*AlH(CH$_3$)$_2$ + *TaCl$_5$ → *AlH(CH$_3$)$_2$Cl + *TaCl$_4$ on Al-terminated Al$_3$Ta(110) was studied in harmonic transition-state theory on RPBE//rev-vdW-DF2, where its log10 of the forward reaction rate per site in s⁻¹ at unit coverages and 200 °C equals 5.4, its log10 of the forward reaction rate per site in s⁻¹ at unit coverages and 300 °C equals 6.6 and its log10 of the forward reaction rate per site in s⁻¹ at unit coverages and 400 °C equals 7.4.
Within harmonic transition-state theory on optB88-vdW//rev-vdW-DF2, the reaction Ir(Me-amd)(CO)* → Ir(CO)* + Me-amd* on Si-terminated IrSi(011) (axes b < a < c) (Me-amd: N,N'-dimethylacetamidinate) (remark: the same calculation in rev-vdW-DF2 missed its lab check on barriers) is found to have a log10 of the forward rate constant in s⁻¹ at 200 °C of 7.0, a log10 of the forward rate constant in s⁻¹ at 300 °C of 7.9, a log10 of the forward rate constant in s⁻¹ at 400 °C of 8.6 and a log₁₀(k_−1/s⁻¹), reverse step, per site with θ = 1 for each reacting adsorbate, T = 300 °C of 7.6.
Within harmonic transition-state theory on r²SCAN+rVV10//rev-vdW-DF2, the decomposition of adsorbed cyclo[CH(SiCl)CHCHCHCH] to adsorbed cyclo[CH(Si)CHCHCHCH] and adsorbed Cl on Si-terminated RhSi(011) (MnP structure type, cell axes b < a < c) (remark: the same calculation in rev-vdW-DF2 missed its lab check on barriers) is found to have a log10 of the forward rate constant in s⁻¹ at 200 °C of 9.4, a log10 of the forward rate constant in s⁻¹ at 300 °C of 10.0, a log10 of the forward rate constant in s⁻¹ at 400 °C of 10.4 and a log₁₀(k_−1/s⁻¹), reverse step, per site with θ = 1 for each reacting adsorbate, T = 300 °C of 11.7.
Within harmonic transition-state theory on RPBE//rev-vdW-DF2, the reaction MoCp(NO)* → Mo(NO)* + (Cp)* on Mo(321) (remark: DFT didn't follow the whole path) is found to have a log10 of the forward rate constant in s⁻¹ at 200 °C of 10.0, a log10 of the forward rate constant in s⁻¹ at 300 °C of 10.7 and a log10 of the forward rate constant in s⁻¹ at 400 °C of 11.2.
Within harmonic transition-state theory on optB88-vdW//rev-vdW-DF2, the elementary step CH$_2$CH* → C$_2$H$_2$* + H* at the Hf/N-terminated (100) surface of HfN (remark: the same calculation in rev-vdW-DF2 missed its lab check on barriers; the program warned about an electronic state) is found to have a log10 of the forward rate constant in s⁻¹ at 200 °C of 4.0, a log10 of the forward rate constant in s⁻¹ at 300 °C of 5.5, a log10 of the forward rate constant in s⁻¹ at 400 °C of 6.6 and a log₁₀(k_−1/s⁻¹), reverse step, per site with θ = 1 for each reacting adsorbate, T = 300 °C of 5.6.
Within harmonic transition-state theory on r²SCAN+rVV10//rev-vdW-DF2, CH$_3$CHCH$_3$* dissociation to CH$_3$CCH$_3$* + H* on the (110) face of the γ phase of TiAl, Al-terminated (remark: the same calculation in rev-vdW-DF2 missed its lab check on barriers; the slab's lower magnetic state isn't used) is found to have a log10 of the forward rate constant in s⁻¹ at 200 °C of 2.4, a log10 of the forward rate constant in s⁻¹ at 300 °C of 4.2, a log10 of the forward rate constant in s⁻¹ at 400 °C of 5.6 and a log₁₀(k_−1/s⁻¹), reverse step, per site with θ = 1 for each reacting adsorbate, T = 300 °C of 5.1.
Within harmonic transition-state theory on RPBE//rev-vdW-DF2, the reaction CO* → C* + O* on Si-terminated C49-TiSi2(021) (axes a < c < b) is found to have a log10 of the forward rate constant in s⁻¹ at 200 °C of 0.2, a log10 of the forward rate constant in s⁻¹ at 300 °C of 2.3, a log10 of the forward rate constant in s⁻¹ at 400 °C of 3.7, a log₁₀(k_−1/s⁻¹), reverse step, per site with θ = 1 for each reacting adsorbate, T = 300 °C of -8.1 and a base-10 logarithm of the reactive sticking coefficient at 300 °C of -8.0.
the reaction CF3C(O)2CHC(CF3)O* → hfac* + O* on Rh(211) (hfac: hexafluoroacetylacetonate) was studied in harmonic transition-state theory on r²SCAN+rVV10//rev-vdW-DF2 (remark: the same calculation in rev-vdW-DF2 missed its lab check on barriers; the slab's lower magnetic state isn't used), where its log10 of the forward rate constant in s⁻¹ at 200 °C equals 7.2, its log10 of the forward rate constant in s⁻¹ at 300 °C equals 8.4, its log10 of the forward rate constant in s⁻¹ at 400 °C equals 9.3 and its log₁₀(k_−1/s⁻¹), reverse step, per site with θ = 1 for each reacting adsorbate, T = 300 °C equals 1.3.
the elementary step AlCl$_2$* → AlCl* + Cl* at the Al/Ir-terminated (110) surface of IrAl was studied in harmonic transition-state theory on optB88-vdW//rev-vdW-DF2 (remark: the same calculation in rev-vdW-DF2 missed its lab check on barriers), where its log10 of the forward rate constant in s⁻¹ at 200 °C equals 9.2, its log10 of the forward rate constant in s⁻¹ at 300 °C equals 9.8, its log10 of the forward rate constant in s⁻¹ at 400 °C equals 10.2 and its log₁₀(k_−1/s⁻¹), reverse step, per site with θ = 1 for each reacting adsorbate, T = 300 °C equals 11.3.
the reaction SiF* + H* → HF* + Si* on Si-terminated CoSi2(111) was studied in harmonic transition-state theory on r²SCAN+rVV10//rev-vdW-DF2 (remark: the same calculation in rev-vdW-DF2 missed its lab check on barriers), where its log10 of the forward reaction rate per site in s⁻¹ at unit coverages and 200 °C equals -14.3, its log10 of the forward reaction rate per site in s⁻¹ at unit coverages and 300 °C equals -9.4, its log10 of the forward reaction rate per site in s⁻¹ at unit coverages and 400 °C equals -6.0 and its log₁₀(k_−1/s⁻¹), reverse step, per site with θ = 1 for each reacting adsorbate, T = 300 °C equals 6.9.
the I-elimination step SiI$_3$N(C(CH$_3$)(NCH$_3$))(CH$_3$)(ad) → SiI$_2$N(C(CH$_3$)(NCH$_3$))(CH$_3$)(ad) + I(ad) on the Ni termination of δ-Ni$_2$Si(100) (axis convention b < a < c) was studied in harmonic transition-state theory on RPBE//rev-vdW-DF2 (remark: a lower, chelated state may have been missed), where its log10 of the forward rate constant in s⁻¹ at 200 °C equals 10.1, its log10 of the forward rate constant in s⁻¹ at 300 °C equals 10.5 and its log10 of the forward rate constant in s⁻¹ at 400 °C equals 10.9.
cyclo[CCCHCH(O)CHCH](ads) → CCHCH(O)CHCHC(ads) on Ru(10$\bar{1}$5) was studied in harmonic transition-state theory on rev-vdW-DF2 (remark: this method missed its lab check on barriers), where its log10 of the forward rate constant in s⁻¹ at 200 °C equals 4.7, its log10 of the forward rate constant in s⁻¹ at 300 °C equals 6.2, its log10 of the forward rate constant in s⁻¹ at 400 °C equals 7.2 and its base-10 logarithm of the reverse reaction rate constant in s⁻¹ at 300 °C equals 4.9.
the reaction SiCl2I2* → SiClI2* + Cl* on Ru/Si-terminated CsCl-type RuSi(110) was studied in harmonic transition-state theory on optB88-vdW//rev-vdW-DF2 (remark: the same calculation in rev-vdW-DF2 missed its lab check on barriers; the path may rise further; it probably has a faster way to split; only an estimate, as no saddle converged; further bonds break past the saddle), where its log10 of the forward rate constant in s⁻¹ at 200 °C equals 11.2, its log10 of the forward rate constant in s⁻¹ at 300 °C equals 11.3, its log10 of the forward rate constant in s⁻¹ at 400 °C equals 11.4, its log₁₀(k_−1/s⁻¹), reverse step, per site with θ = 1 for each reacting adsorbate, T = 300 °C equals 0.8 and its base-10 logarithm of the reactive sticking coefficient at 300 °C equals 0.0.
the elementary step HCHO* → HCO* + H* at the Co/Si-terminated (100) surface of CoSi was studied in harmonic transition-state theory on optB88-vdW//rev-vdW-DF2 (remark: the same calculation in rev-vdW-DF2 missed its lab check on barriers), where its log10 of the forward rate constant in s⁻¹ at 200 °C equals 9.0, its log10 of the forward rate constant in s⁻¹ at 300 °C equals 9.7, its log10 of the forward rate constant in s⁻¹ at 400 °C equals 10.2, its log₁₀(k_−1/s⁻¹), reverse step, per site with θ = 1 for each reacting adsorbate, T = 300 °C equals 10.4 and its base-10 logarithm of the reactive sticking coefficient at 300 °C equals 0.0.
bromine transfer from adsorbed SiBr$_2$Cl$_2$ to the Si-terminated TiSi(210) surface (b < c < a setting) to form adsorbed SiBrCl$_2$ was studied in harmonic transition-state theory on rev-vdW-DF2 (remark: this method missed its lab check on barriers; the saddle is mainly another motion than the bond's breaking), where its log10 of the forward rate constant in s⁻¹ at 200 °C equals 10.5, its log10 of the forward rate constant in s⁻¹ at 300 °C equals 10.8, its log10 of the forward rate constant in s⁻¹ at 400 °C equals 11.1, its log₁₀(k_−1/s⁻¹), reverse step, per site with θ = 1 for each reacting adsorbate, T = 300 °C equals -6.0 and its base-10 logarithm of the reactive sticking coefficient at 300 °C equals -0.4.
the reaction AlClI3* → AlI3* + Cl* on Al/Ni-terminated NiAl(110) was studied in harmonic transition-state theory on RPBE//rev-vdW-DF2 (remark: an adsorbate has partly split; no saddle was found on the path), where its log10 of the forward rate constant in s⁻¹ at 200 °C equals 5.5, its log10 of the forward rate constant in s⁻¹ at 300 °C equals 6.9 and its log10 of the forward rate constant in s⁻¹ at 400 °C equals 8.0.